First-principles data

DFT (r2SCAN) gives Mg2InTaO6 (R3, rhombohedral) a hole Fröhlich coupling constant of 4.20, a polaron binding energy for holes of 348 meV and a polaron mass for holes of 7.6 m0.